Compound & Symmetry & Case & Functional & Remark & Result \\
\hline
the reaction MoH(Cp)* → Mo(Cp)* + H* on Mo/N-terminated β-Mo2N(001) & - & - & rev-vdW-DF2 & - & stretched Mo-H bond length in the TS geometry (bond breaking) 2.90 Å; magnitude of the TS imaginary frequency with the slab atoms held fixed 326 cm-1; Bader charge on the adsorbate in the transition state (net) -0.10 e; ZPE correction to E$_{a}$,fwd -0.04 eV \\
amorphous In-Ga-Zn-O (In:Ga:Zn = 4:1:1) & - & Ga atom (neighbours O at 1.80, 1.86 and 1.87 Å; nearest metal Zn at 3.00 Å; 2.33 Å from the defect) with the most spin in its sphere at an O vacancy holding one H (charge 0; as H on metal; the missing O was bonded to 2 In, 1 Ga and 1 Zn; nearest metals Zn at 2.0 Å, In at 2.3 Å, In at 2.3 Å, Ga at 2.3 Å and Ga at 3.3 Å) & HSE06 on r2SCAN geometries & a learned potential made the glass; it may ionize in a larger cell; this form is never the stable one in HSE06 & s-channel spin population in the atom's projector augmented-wave sphere 0.053 electrons; spin-up minus spin-down p occupancy of the atom's PAW sphere 0.067 electrons; l = 2 spin population in the atom's PAW augmentation sphere 0.013 electrons \\
reaction Ru(cyclo[CH2CHCHCHCHCH])(CO)3* → Ru(CO)3* + cyclo[CH2CHCHCHCHCH]* on Ru/Si-terminated CsCl-type RuSi(110) & - & - & rev-vdW-DF2 & this method puts whole depositions too far uphill & reaction energy relative to isolated adsorbed species, without coadsorbate interactions -0.72 eV \\
a Si vacancy with added H near the interface of SiO2 on the polar faces of 4H-SiC & - & 3.2 Å into the 4H-SiC from interface 1, the Si face, (0001), of 4H-SiC against SiO2 & TASK & one site in one model; a metastable level in HSE06; a broken-symmetry spin state; the same calculation in HSE06 missed its lab check & 0/-1 CTL referenced to the 4H-SiC VBM 1.03 eV \\
c-indium oxide & - & P-on-In substitution (P$_{In}$), In site with C2 symmetry, charge state +2, free-carrier scattering neglected, defect concentration 1 × 10²⁰ cm⁻³ & r2SCAN + T-matrix and Boltzmann transport & this method missed its lab check on dopants that give free carriers; the defect's scattering is probably a little low & phonon thermal conductivity at room temperature with defect-induced force-constant changes but no mass difference 8.15 W/(m·K) \\
rhombohedral CaSi$_{2}$ (calcium disilicide) & R$\bar{3}$m, rhombohedral & off-center Ca on the Si site, Si (6c), 1NN: Si, 2.38 Å & r2SCAN meta-GGA & a host atom left its site as it relaxed & relaxation volume in a 192-site supercell 18.1 Å3; distance from the point-defect atom to the closest silicon atom 2.66 Å; distance of the Ca defect atom from the centre of its site 0.87 Å; Q$_{Bader}$(Ca), defect atom 1.14 e \\
C at the coincidence interface of Cu(111) with Ta-terminated WC-type TaN(0001) & - & most stable interstitial site, one solute atom per 0.66 nm², matched at 4:3 surface cells, rotated by 30°, TaN strained by -0.6% and -0.6% & r2SCAN meta-GGA & not checked against measurements; an idealized interface, with no sites tried inside the TaN; the two sides sheared, so it depends on the coverage & E$_{seg}$ relative to an interstitial site in bulk Cu (negative if bound) -2.02 eV \\
Ru(0001)-p(2×2)-O (θ = 1/4, hcp sites) & - & surface O atom (bonded to Ru, and to Si of the adsorbate; 0.9 Å above the adsorbate-free surface's top heavy atom) beside reacted SiBr4 (split into Br2Si (on O and Ru) and 2 × Br (on Ru)), adsorbed at a surface density of 0.99 × 10¹⁴ per cm² & r2SCAN+rVV10 & other products may be lower & bond distance R(O–Ru) 2.05 Å; d(O–Si_ads) 1.62 Å \\
the gas-phase dissociative ionization e⁻ + Se(SiH3) → Se⁺ + SiH3 + 2 e⁻ & - & - & B2GP-PLYP-D3(BJ)//ωB97X-D3(BJ) & not checked against measurements & thermochemical onset at 0 K 12.75 eV \\
amorphous HfOF$_{2}$ & - & ligand transfer F* + Hhfac → hfac* + HF, which hands hfac to a top Hf atom (originally bonded to 6 F), A = 1.39 nm² per surface cell & HSE06-D3(BJ)//r2SCAN+rVV10 & not checked against measurements; one site of one small amorphous model & reactant adsorption energy before reaction (negative means binding) -1.62 eV; reaction energy from the separated reactants to the separated products -0.10 eV; energy change from the separated reactants to the products as adsorbed, desorption not included -0.49 eV; E$_{des}$(product) 0.40 eV; reaction energy with the surface in its lowest-energy configuration found, separated reactants to separated products -0.31 eV \\
gas-phase reaction SiMe2(OMe)2 + H2O → SiMe(OH)(OMe)2 + CH4 & - & - & CCSD(T)//PBE0-D3(BJ) & not checked against measurements; the barrier from the reactants' complex may be much higher & ΔH^‡ at 298 K for one step, referenced to isolated reactants 179.4 kJ/mol \\
underdense amorphous InGaZnO$_{4}$ of density 5.24 g/cm³ & - & O atom (bonded to 2 In and 1 Ga; 2.83 Å from the defect) at an O vacancy holding two H (charge +2; as one H on metal and a hydroxyl; the missing O was bonded to 1 In, 1 Ga and 1 Zn; nearest metals Ga at 1.6 Å, Zn at 2.0 Å, Zn at 3.0 Å, In at 3.0 Å and In at 3.6 Å) & HSE06 on r2SCAN geometries & such values missed their lab check; a learned potential made the glass & ¹⁷O quadrupole coupling C_Q (eQV_zz/h) 4.75 MHz \\
the aqueous cleavage of the Si-N bond of Si(NH2)(OH)2-NHSiH3 (a cluster model of silicon nitride) by HF with H3O⁺ & - & 3 further explicit waters, etchant at 1 mol/L, its parts already together, associative path & ωB97M-V/SMD//B3LYP-D4 & this method missed its lab check; the change with temperature is unreliable; probably overstates the barrier, as another protonated group would leave first; rough, as its top isn't a saddle; ωB97M-V's Si-N barriers are far below those from measured etch rates & Gibbs free energy barrier at 80 °C (largest rise from the reactants or any preceding minimum) 23.0 kJ/mol; log10 k (Eyring, per bond, k in s⁻¹, 80 °C, 1 M preassociated etchant) 9.5 \\
electron-impact dissociative attachment of GeH$_{2}$(SiH$_{3}$) gas forming GeH(SiH$_{3}$) and H⁻ & - & - & r2SCAN-D4//ωB97X-D3(BJ) & not checked against measurements & thermochemical onset at 0 K 2.04 eV \\
zinc-blende indium phosphide & F$\bar{4}$3m, cubic & B-on-In substitution (B$_{In}$), neutral, defect concentration 1 × 10²⁰ cm⁻³ & r2SCAN + T-matrix and Boltzmann transport & this method missed its lab check & average phonon-defect scattering rate at 0.5 THz 0.083 ns⁻¹; average phonon-defect scattering rate at 1 THz 1.8 ns⁻¹; average phonon-defect scattering rate at 1.5 THz 15 ns⁻¹; average phonon-defect scattering rate at 2 THz 49 ns⁻¹; average phonon-defect scattering rate at 3 THz 71 ns⁻¹ \\
tetragonal W$_{5}$Si$_{3}$ (pentatungsten trisilicide) & I4/mcm, tetragonal & antisite Si on the W sublattice (Si$_{W}$), Wyckoff site with 4 equivalent positions per conventional cell, point symmetry -42m & r2SCAN + dilute-defect thermodynamics with r2SCAN vibrations & not checked against measurements & log₁₀ of the thermal-equilibrium defect concentration per lattice site at 400 °C at exact stoichiometry -10.4; base-10 logarithm of the equilibrium number of defects per lattice site at 400 °C in off-stoichiometric material with 0.2 at.% excess silicon -4.2; base-10 logarithm of the equilibrium number of defects per lattice site at 400 °C in off-stoichiometric material with 0.2 at.% excess tungsten -12.7 \\